Ca2AlMoO6(001) (space group P21/c), outermost layer half a layer of Ca2O2, subsurface 2 O by r2SCAN+U -> moment within spheres of topmost atoms (Mo) 0.47 μB
Rb5LiO2Te (space group P4/mmm), v_O center, at the defect's most favorable μ limit by r2SCAN+rVV10 with HSE06 band edges (remark: further charges may be stable) -> formation energy with Fermi level at valence band top (charge +2) -0.71 eV, formation energy with Fermi level at valence band top (charge +1) -0.62 eV, formation energy with Fermi level at valence band top (charge 0) 0.72 eV
CuC2N3(100) (space group Cmcm), outermost layer CuC2N3, subsurface CuC2N3, from the bulk band edges by r2SCAN+rVV10 -> electron affinity 3.47 eV
hexagonal YInO3 (space group P63cm), v_In center, at the defect's most favorable μ limit by r2SCAN with HSE06 band edges -> formation energy with Fermi level at valence band top (charge +3) 2.69 eV, formation energy with Fermi level at valence band top (charge +1) 4.27 eV, formation energy with Fermi level at valence band top (charge 0) 5.45 eV, formation energy with Fermi level at valence band top (charge -2) 8.44 eV, formation energy with Fermi level at valence band top (charge -3) 10.70 eV
ZnScInSe3(041) (space group Cmcm), outermost layer half a layer of ScSe4, subsurface In, from the bulk band edges by HSE -> electron affinity 3.25 eV
ordered Ga0.25Al0.75N (space group Cm), N_i center, at the defect's most favorable μ limit by r2SCAN with HSE06 band edges -> formation energy with Fermi level at valence band top (charge +3) 2.86 eV, formation energy with Fermi level at valence band top (charge +2) 3.06 eV, formation energy with Fermi level at valence band top (charge +1) 3.72 eV, formation energy with Fermi level at valence band top (charge 0) 5.80 eV, formation energy with Fermi level at valence band top (charge -1) 8.39 eV, formation energy with Fermi level at valence band top (charge -3) 18.58 eV
KAuO2(001) (space group Pmmm), outermost layer half a layer of K, subsurface O, from the bulk band edges by HSE -> ionization energy 2.79 eV
chalcopyrite CdSnP2(101), outermost layer half a layer of P, subsurface Cd, P and Sn, from the bulk band edges by HSE -> ionization energy 5.05 eV